Calculated properties

r2SCAN+rVV10 gives P6/mmm NbAu2(10-10) on Pm-3m Cu3Au(111) a work of separation of 3.76 J/m², a shortest distance across of 2.63 Å and a contact potential of -0.790 eV.
r2SCAN+rVV10 predicts that the TiCoSb (110)/Ge (110) interface has a work of separation of 3.01 J/m², a shortest distance across of 2.31 Å and an interface dipole of -0.272 eV.
r2SCAN+rVV10 gives Pd (001)/LaAlO₃ (11−20) (rhombohedral perovskite structure) (remark: this method failed a lab check: a work of adhesion's change between two substrates) a work of separation of 1.37 J/m², a work of adhesion (at most twice the metal's surface energy) of 1.37 J/m² and a contact angle of 110 degrees.
a dielectric-dependent hybrid with spin–orbit coupling gives K0.5Ag0.5TaO3/Sr0.5Ca0.5Sn0.25Ti0.75O3 on K0.5Ag0.5TaO3(001) a hole barrier from the first layer into the second of 0.285 eV, a theoretical first layer's gap of 3.58 eV and a theoretical second layer's gap of 3.94 eV.
r2SCAN+rVV10 gives the PaN (100)/Hf (10-10) interface a work of separation of 3.12 J/m², a shortest distance across of 2.27 Å and a contact potential of -1.17 eV.
r2SCAN+rVV10 gives the Al (100)/RuAl₂ (001) interface a shortest distance across of 2.53 Å and an interface dipole of -0.0598 eV.
r2SCAN+rVV10 with HSE06 band edges predicts that R-3m Bi(01-12) on R-3 ZnPtF6(01-12) (remark: this method failed a lab check: a barrier's change between two metals on one substrate) has an electron barrier of 0.617 eV and a hole barrier of 3.65 eV.
r2SCAN+rVV10 with HSE06 band edges gives Ca₃VN₃ (010) contacted by TaN (11-20) (P-6m2) (remark: this method failed a lab check: a barrier's change between two metals on one substrate) an electron barrier of 0.394 eV and a hole barrier of 1.51 eV.